According to r2SCAN, Mn$_4$GaAlP$_4$ (space group C2/m) (remark: doubtful: it includes the strain energy of another functional's geometry) has a formation energy per atom of -0.1 eV per atom.